Simulation summary

According to r²SCAN + spin-orbit coupling, high-temperature cubic RbClO$_{4}$ has a valence spin splitting of 0.00 meV and a conduction spin splitting of 0.00 meV.